amorphous InGaZnO4 generated with a cooling rate of 270 K/ps, O atom (bonded to 2 In and 1 Ga; 3.13 Å from the defect) at an O vacancy holding one H (charge +1; as H on metal; the missing O was bonded to 2 In, 1 Ga and 1 Zn; nearest metals In at 2.0 Å, Zn at 2.2 Å, In at 2.8 Å, Ga at 3.3 Å and Ga at 3.5 Å) by DFT-r2SCAN (remark: such values missed their lab check; a learned potential made the glass; includes a lasting rearrangement of the glass) => ¹⁷O QCC (C_Q) 6.20 MHz, quadrupolar asymmetry parameter ηQ 0.24
atomic N on the Ir(111) surface, the most weakly bound atom of an adsorbed layer of 10.3 N atoms/nm² (6 per cell), with the others left on the surface, most stable site by rev-vdW-DF2 (remark: metastable, as a structure with two adatoms bonded lies lower) => height of the nitrogen atom over the uppermost atoms of the pristine surface 1.39 angstrom, shortest N–Ir distance 1.97 angstrom, shortest distance from this nitrogen atom to another nitrogen atom of the layer 2.73 angstrom, net charge on nitrogen (Bader partitioning) -0.57 e
aluminum arsenide, point defect Cu_Al, charge -2, no free-carrier scattering, 1e20 defects/cm³ by PBEsol (partly with r2SCAN force constants) + T-matrix and Boltzmann transport (remark: the same calculation in r2SCAN missed its lab check on dopants that give free carriers; the defect's scattering is probably a little low) => κL (300 K, defect IFC perturbation only) 48.4 W m-1 K-1
dissociation of adsorbed SiCl2F into adsorbed SiCl2 and F on Ni/Si-terminated NiSi(010) (b < a < c setting) by harmonic transition-state theory on optB88-vdW//rev-vdW-DF2 (remark: the same calculation in rev-vdW-DF2 missed its lab check on barriers) => log10 of the forward rate constant in s⁻¹ at 200 °C 8.0, log10 of the forward rate constant in s⁻¹ at 300 °C 8.8, log10 of the forward rate constant in s⁻¹ at 400 °C 9.4, log10 of the reverse rate constant in s⁻¹ at 300 °C, per site at unit coverages 4.1
[PdCl2(OH)(H2O)]- in aqueous media, square planar, singlet by B3LYP-D4/C-PCM with no outer waters => shortest palladium–chlorine bond length 2.345 angstrom, greatest distance from Pd to a bonded Cl atom 2.359 angstrom, Pd–OH bond length 1.974 angstrom, Pd–OH2 bond length 2.122 angstrom
gas-phase abstraction Ir(EtCp)(chd) + CH3 → Ir(cyclo[C(CH2CH2)CHCHCHCH])(chd) + CH4, chd: 1,3-cyclohexadiene by PBE0-D3(BJ)//ωB97X-D3(BJ) (remark: the same calculation in ωB97M-V missed its lab check on activation energies) => activation enthalpy ΔH‡ at 298 K for the doublet pathway from isolated reactants 42.6 kJ/mol
cubic Ca3Ir4Ge4 (space group I-43m, #217), r2SCAN structure by r2SCAN + Boltzmann transport with a constant mean free path (remark: this method missed its lab check; the bands' parts of the mean Hall coefficient nearly cancel, so unequal scattering could change even its sign) => effective carrier density derived from the magnitude of the averaged Hall coefficient at 295 K 3.08 ×10²² cm⁻³, Hall mobility per nm of mean free path at 295 K 0.667 cm2/V·s
Al(C2H5)2Cp adsorbed on Al-terminated Al3Ti(110) by optB88-vdW//rev-vdW-DF2 (remark: the same calculation in rev-vdW-DF2 missed its lab check) => formation energy (against Al(C2H5)2Cp(g)) -1.11 eV, formation energy relative to Al(s), CH4(g) and H2(g) 7.30 eV
fluorinated monoclinic HfO2(001), with 7.6 bridging F per nm², recoil ejection of O from the surface, kick along the outward normal to the O atom, which has 3 O-Hf bonds to the surface and lies 1.71 Å below the highest atom, 1.06 nm² cell at 0 K, one trajectory after a recoil of 12.16 eV by r2SCAN molecular dynamics => peak restoring force on O 5.55 eV/Å, vertical rise Δz of O at maximum force 1.78 angstrom, zenith angle of the direction of travel as the ejected O clears the surface 19 degrees, E_kin,∥(O) on clearing the surface 0.08 eV, kinetic energy Ek of the slab as the oxygen atom comes free of the surface 0.60 eV, largest slab-atom displacement at the moment the ejected O comes clear 0.29 angstrom
O at an interstitial site in amorphous Ga-Zn oxide (Ga:Zn = 1:2 at. ratio), at a site where it rests at charge 0 as a peroxide ion, with O bonded to Ga at 1.95 Å, Zn at 2.07 Å, Zn at 2.25 Å, and O bonded to Zn at 2.07 Å, Zn at 2.09 Å by DFT-HSE06 (remark: a learned potential made the glass; not checked against measurements, and a related check on crystals missed; one site in one model) => charge-state transition level (0/-2) referenced to the VBM 1.25 eV
amorphous Al2O3 with 7.2 OH/nm², reaction [C6H13S]* + MoO2Cl2 → Cl* + [C6H13S]MoO2Cl at a full inhibitor layer of hexanethiol (bound by HexSH + OH* → C6H13S* + H2O; 4.5 per nm²), less one molecule per cell,, 1.11 nm² cell by HSE06-D3(BJ)//r2SCAN+rVV10 (remark: not checked against measurements; from a constrained structure, not a true saddle; one patch of a glass that a learned potential made; the products lie above the transition state; the slab has a lower form; the top may be a constrained point on the way into the layer) => transition-state energy relative to the separated reactants 0.02 eV
reactant complex (RC) for the addition reaction MoO2Cl2 + NH3 → Mo(NH2O)(OH)Cl2 in the gas phase, singlet by PW6B95-D3(BJ)//ωB97X-D3(BJ) (remark: not checked against measurements) => enthalpy change from the free reactants at 298 K -63.8 kJ/mol